Computed values

According to HSE, the (100) facet of tetragonal GeS₃Sc₄ (space group I4/mmm, No. 139) (5.2 Å thick film) (remark: doubtful) has an electronic DOS in a window of about ±0.2 eV centered on the Fermi energy of 0.320 states/eV per atom. According to MACE-MPA-0 (machine-learned potential), Hf substituting for Cu in delafossite ScCuO2 (space group R-3m) (1 in 7) has a substitution energy of -1.7 eV. According to AM05, orthorhombic CuFe₂S₃ (space group Pnma, No. 62) has an electronic DOS in a window of about ±0.4 eV centered on the Fermi energy of 0.697 states/eV per atom. According to M08-HX, orthorhombic CrF₅ (space group Pbcm, No. 57) (remark: doubtful) has a computed max. energy gap near E_F of 7.014 eV. According to PET-OMat-S (machine-learned potential), a neutral Cd vacancy (next to 2 S and 2 Te) in CdHgSTe (space group Pm) (24-atom cell, from the pure elements) has an energy of formation of 2.4 eV. At the r²SCAN level, the (001) facet of orthorhombic CuPt₂ (space group Cmcm, No. 63) (9.7 Å thick film) shows a specific surface energy of 2.1 J m-2. At the HSE level, the (10-10) facet of trigonal In₂Pd₄Ti₃ (space group P-3m1, No. 164) (11.5 Å thick film) shows a computed band gap of 0.0 eV. At the HSE level, a neutral N vacancy (next to 3 Hf, 1 Nb and 2 Zr) in Hf2ZrNbN4 (space group I-4m2) (32-atom cell, from the pure elements) (remark: doubtful: it includes the strain energy of another functional's geometry) shows an energy of formation of 2.8 eV. According to HSE, tetragonal C₂NTi₆ (space group P4₂/mnm, No. 136) has a computed band gap of 0.0 eV. According to vdW-DF2, the Sr(Ba) defect in hexagonal BaPdTe (space group P6₃/mmc, No. 194) (on 1 of 8 sublattice sites) (remark: doubtful: it includes the strain energy of another functional's geometry) has a substitution energy of 0.3 eV. At the r2SCAN+D3(BJ) level, the V(Se)⁰ defect (next to 6 Sc) in monoclinic SbScSeTe₂ (space group C2/m, No. 12) (30-atom cell, μ_i = μ_i(pure element)) shows an energy of formation of 4.6 eV. At the sX-LDA level, K2LaYO4 (space group P2/m) shows a computed max. energy gap near E_F of 4.774 eV and a computed gap between the highest occupied and lowest unoccupied levels of 4.774 eV. According to r²SCAN, monoclinic Au₄GeSi₃Y₄ (space group Cm, No. 8) (remark: doubtful: the average over energy may be far from the value at the Fermi level itself, and can even change the other way) has an electronic DOS in a window of about ±0.4 eV centered on the Fermi energy of 0.367 states/eV per atom. At the r²SCAN level, a neutral Pt vacancy in Mo6PtGa (space group Pm-3) (32-atom cell, from the pure elements) shows an energy of formation of 4.2 eV. According to GGA-PBEsol, the (010) surface of Sr2AgGe2 (space group C2/m) (9.3 Å film) has a work function Φ of 3.1 eV. At the HSE level, the Pt(Mg)⁰ defect (site 1 of 2) in tetragonal GeMg₃Pt₁₂ (space group P4/mmm, No. 123) (32-atom cell, μ_i = μ_i(pure element)) (remark: doubtful: it includes the strain energy of another functional's geometry) shows an energy of formation of 2.7 eV. According to r²SCAN, tetragonal AgMgSr₂ (space group P4/mmm, No. 123) has an electronic DOS in a window of about ±0.2 eV centered on the Fermi energy of 0.854 states/eV per atom. At the r²SCAN level, the As(Se) defect in a sheet of BeSe (As doping level: 3.12%) (remark: doubtful) shows a work function Φ of 5.8 eV. According to PET-OMAD-S (machine-learned potential), a neutral Pd vacancy (site 4 of 4) in Zr2Pd9Cu (space group P4/mmm) (24-atom cell, from the pure elements) has an energy of formation of 1.8 eV. At the WC level, a neutral O interstitial in In3Ga2AlSb6 (space group P2) (24-atom cell, from the pure elements) (remark: doubtful: it includes the strain energy of another functional's geometry) shows an energy of formation of -2.0 eV. At the r²SCAN level, rhombohedral BaO₃Ti shows a computed max. energy gap near E_F of 2.718 eV and a computed gap between the highest occupied and lowest unoccupied levels of 2.718 eV. As measured, BaO3Ti (tetragonal, P4mm) has a band gap of 3.2 eV. At the r²SCAN level, tetragonal Au₅CuY₈Zn₂ (space group I4/mmm, No. 139) shows an electronic DOS in a window of about ±0.4 eV centered on the Fermi energy of 0.588 states/eV per atom and an energy of mixing ΔE_mix (reference states: Y₄Au₃Zn and Y₄Cu₃Zn, both in space group P4/mmm) of -1.837 meV/atom. At the HSE level, the (110) facet of orthorhombic Cu₂MgS₂Se₂Si (space group Fmm2, No. 42) (8.3 Å thick film) shows a VBM depth below vacuum of 6.1 eV. According to GGA-PBEsol, Ti2RuAu (space group P4/mmm) has an electronic DOS in a window of about ±0.2 eV centered on the Fermi energy of 0.972 states/eV per atom, a mean Fermi velocity ⟨v_F⟩ of 3.196 10⁵ m/s, a modulus of rigidity (Hill average) of 57.79 GPa, a Young's modulus (Voigt–Reuss–Hill average) of 157.2 GPa, a C11 of 290.8 GPa and a C12 of 125.7 GPa. According to GGA-PBEsol, a neutral Rh-on-Zn antisite in LaRh2Zn3 (space group P6/mmm) (36-atom cell, from the pure elements) has an energy of formation of 0.4 eV. According to PET-MAD-S 1.6 (machine-learned potential), a neutral Pt interstitial in Pt3In4 (space group R-3m) (28-atom cell, In-rich) has an energy of formation of 1.2 eV. At the r²SCAN level, hexagonal AsHf₂P (space group P6₃/mmc, No. 194) shows an electronic DOS in a window of about ±0.4 eV centered on the Fermi energy of 0.244 states/eV per atom. At the r2SCAN+rVV10 level, the Ti(Te)⁰ defect (next to 3 Mn) in trigonal MnTe₄Ti (space group P-3m1, No. 164) (24-atom cell, μ_i = μ_i(pure element)) (remark: doubtful) shows an energy of formation of 1.2 eV. According to r²SCAN, Sc substituting for Ti in Hf2TiSiC4 (space group P3m1) (1 in 4) has a lattice constant a of 3.412 Å, a c lattice constant of 11.11 Å, a mean dopant–neighbour distance over the 4 closest atoms of 2.182 Å and an atomic volume change ΔΩ/Ω_0 of 1.366 %. According to rev-vdW-DF2, the (110) surface of Hf3Ru2Pd (space group P4/mmm) (9.0 Å film) has a work function Φ of 4.5 eV. At the PET-MAD-S 1.6 (machine-learned potential) level, Mg2PtSn (space group P63/mmc) shows an atomic volume of 20 A^3/atom. According to r²SCAN, trigonal N₃Nb₂Ta (space group P-3m1, No. 164) has a lattice constant a of 2.963 Å and a c lattice constant of 16.79 Å.